{"compound": "ZrSnS4", "system": "sheet, +0.5% biaxial strain in its plane", "method": "HSE06@PBE", "computed bandgap [eV]": 1.16}